Simulation summary

ordered HgS₀.₅Se₀.₅ (space group P3m1, #156), [0001] axis strained uniaxially by +1% | r2SCAN meta-GGA | energy relative to the unstrained cell 0.493 meV/atom | uniaxial stress, positive in tension 0.563 GPa
γ-SnF2 (space group P41212), +3% uniaxial strain along [001] | PET-OMat-S (machine-learned potential) | energy relative to the unstrained cell 0.951 meV/atom | uniaxial stress, positive in tension 0.500 GPa
MnZnPI (space group P3m1) | PET-OMat-S (machine-learned potential) (remark: not the ground state) | energy of formation -0.09 eV per atom
scandium indium gallium sulfide Sc₂InGaS₆ (space group Cm, #8) | GGA-PBE | volume 22.4 Å³ per atom
ordered Na₀.₅Li₀.₅Te (space group P6₃/mmc, #194), under an applied pressure of 1.5 GPa | GGA-PBEsol | volume 26.8 Å³ per atom
bismuth ruthenium oxide BiRuO₃ (space group R3c, #161), under biaxial strain of -0.8% in the (0001) plane | GGA-PBE | computed band gap 0.00 eV
beta-B₂HfO₅, +4.5% shear deformation between [001] and [010] | GGA-PBE (remark: doubtful) | hole mass (harmonic mean over directions) 4.059 m_e
SbAlO3 (space group R3m) | r2SCAN meta-GGA (remark: doubtful: it includes the strain energy of another functional's geometry) | energy of formation -2.30 eV per atom
intermetallic Fe₂PtPd (space group Cmmm, #65) | EAM (force field) (remark: without LO-TO splitting) | top optical phonon 259 cm⁻¹
BaCaNb2O6 (space group P4mm) | GGA-PBE | density 5.585 g/cm³ | mean distance to the nearest neighbour 2.168 Å | lattice constant a 5.786 Å | lattice constant c 4.079 Å | mean distance from the Nb site to its 5 nearest neighbours 2.043 Å
HfSiC₂ (space group P6₃mc, #186), under an applied pressure of 7.5 GPa | PET-OMAD-S (machine-learned potential) | volume 12.5 Å³ per atom
ordered AlAs₀.₂₅P₀.₇₅ (space group P4̄3m, #215) | GW (G₀W₀@PBE) | computed band gap 1.93 eV